DFT results

[r2SCAN meta-GGA] Pb2ZrSnO6 in P4/mmm: conduction-band effective mass = 0.30 mₑ
[r2SCAN meta-GGA] tetragonal KLaO₆Zr₂ in I4̄2m, tetragonal, +2.4% biaxial (001) strain at constant perpendicular cell length: conduction-band effective mass = 1.48 mₑ
[r2SCAN meta-GGA] cubic Ba₂MgO₆Te in Fm3̄m, cubic, cell parameters taken from MgPb₂TeO₆: conduction-band effective mass = 0.39 mₑ
[PW91] rhombohedral AuRhSn₂Zr₂ in R3m, rhombohedral: conduction-band effective mass = 0.99 mₑ
[MS2] tetragonal O₄SiTi in I4̄, tetragonal (remark: doubtful): conduction-band effective mass = 3.71 mₑ
[DFT (PBEsol)] WSeTe, sheet, -2% biaxial strain in its plane: conduction-band effective mass = 0.49 mₑ
[DFT (PBEsol)] ScInN2 in P-4m2: conduction-band effective mass = 0.27 mₑ
[LAK] trigonal GeS₃Se₃Sn₂ in P3m1, trigonal: conduction-band effective mass = 0.41 mₑ
[AM05] NaCuNb2O6 in R3 (remark: doubtful): conduction-band effective mass = 1.51 mₑ
[DFT-LDA] monoclinic GeO₆Si₂ in C2, monoclinic, under uniaxial strain of +2.4% in the [001] direction, other dimensions fixed: conduction-band effective mass = 0.53 mₑ
[DFT (PBE)] GeCSi2O8 in P3, at 15 GPa: conduction-band effective mass = 0.73 mₑ
[rVV10] trigonal N₂SiZn in P3m1, trigonal: conduction-band effective mass = 0.22 mₑ
[DFT (PBE)] trigonal AlN₂Y in P3m1, trigonal: conduction-band effective mass = 0.25 mₑ
[DFT (PBE)] rhombohedral AlBiFe₂O₆ in R3, rhombohedral, biaxially strained by -1.5% in the (0001) plane: conduction-band effective mass = 1.75 mₑ
[GLLB-SC] Sn2Si3Ge5 in Imm2 (remark: doubtful): conduction-band effective mass = 0.25 mₑ
[LAK] monoclinic Al₂AsGaN₂ in P2₁, monoclinic: conduction-band effective mass = 0.23 mₑ
[r2SCAN+rVV10] ilmenite-type KO₃Sb: conduction-band effective mass = 0.44 mₑ
[DFT (PBEsol)] tetragonal O₆PbSrTi₂ in P4/mmm, tetragonal, cell parameters taken from PbCaTi₂O₆ (remark: doubtful): conduction-band effective mass = 0.59 mₑ
[rev-vdW-DF2] orthorhombic B₇N₈Sc in Amm2, orthorhombic: conduction-band effective mass = 1.33 mₑ
[r2SCAN meta-GGA] trigonal ordered MgS₀.₅Se₀.₂₅Te₀.₂₅ in P3m1, trigonal: conduction-band effective mass = 0.26 mₑ
[WC] tetragonal Sc₂Si₂Sr in P4mm, tetragonal (remark: doubtful): conduction-band effective mass = 2.28 mₑ
[r2SCAN meta-GGA] monoclinic ordered Mg₀.₅Zn₀.₅SiO₃ in C2/c, monoclinic, +0.75% [100]/[010] shear strain: conduction-band effective mass = 0.47 mₑ
[r2SCAN meta-GGA] Ge2Si3 in Imm2, +1% uniaxial strain along [001] (remark: doubtful): conduction-band effective mass = 0.27 mₑ
[r2SCAN meta-GGA] Pb4SSeTe2 in Pmm2, +1.6% biaxial strain in the (001) plane (remark: doubtful: the result may have an error that comes from the set-up or the analysis): conduction-band effective mass = 0.18 mₑ
[DFT (PBEsol)] orthorhombic NbS₅V in Pmn2₁, orthorhombic (remark: doubtful): conduction-band effective mass = 2.22 mₑ
[r2SCAN+D4] trigonal ordered In₀.₂₅Ga₀.₇₅Se₀.₇₅S₀.₂₅ in P3m1, trigonal: conduction-band effective mass = 0.15 mₑ
[DFT-LDA] tetragonal MgO₄Pb₃ in I4mm, tetragonal, biaxially strained by +0.75% in the (001) plane: conduction-band effective mass = 0.40 mₑ
[DFT-LDA] Y3ScO6 in R3, -0.5% biaxial strain in the (10-10) plane: conduction-band effective mass = 0.69 mₑ
[revPBE+D3] monoclinic ordered GaAs₀.₅P₀.₅ in Cm, monoclinic: conduction-band effective mass = 0.16 mₑ
[PBE+D3(BJ)] triclinic ordered Hf₀.₅Ti₀.₅Br₂.₅Cl₁.₅ in P1, triclinic (remark: doubtful): conduction-band effective mass = 3.76 mₑ
[DFT (PBE)] monoclinic AlAs₂Ga₂P in Cm, monoclinic, +2% biaxial (001) strain at constant perpendicular cell length: conduction-band effective mass = 0.07 mₑ
[DFT (PBE)] hexagonal AlLa₂O₆Y in P6̄m2, hexagonal, cell parameters taken from La₂ScAlO₆ (remark: doubtful): conduction-band effective mass = 0.78 mₑ